Simulation summary

crystal & space group & method & width of the hyperbolic region [eV] & mean imaginary dielectric constant ε₂ due to interband transitions at wavelengths of 800 to 2500 nm \\
\hline
Y6Sb2AsSe3 & C2/m & r2SCAN+rVV10 & 0.00 & 6.4 \\
LaZn & Pmma & r2SCAN & 0.00 & 35 \\
SrMg2InSn2 & P-3m1 & r2SCAN & 0.00 & 29 \\
La6As3P2O & C2/m & r2SCAN+rVV10 & 0.00 & 1.7 \\
ordered LaSe$_{0.75}$S$_{0.25}$ & Cmmm, no. 65 & r2SCAN+rVV10 & 0.00 & 15 \\
Co$_{2}$NiSi & I$\bar{4}$m2, no. 119 & r2SCAN & 0.00 & 30 \\
CaPd$_{3}$Bi$_{2}$ & C2/m, no. 12 & r2SCAN & 0.00 & 32 \\
SrNi$_{5}$Ge$_{2}$ & Immm, no. 71 & r2SCAN & 0.00 & 44 \\
Ni2RhTe6 & P-31m & r2SCAN+rVV10 & 0.00 & 35 \\
ZrNbB4 & P6/mmm & r2SCAN & 0.00 & 27 \\
YSc$_{2}$MgGa$_{4}$ & R$\bar{3}$m, no. 166 & r2SCAN & 0.00 & 37 \\
Y3Mg3CuAgGa & P-6 & r2SCAN & 0.00 & 40 \\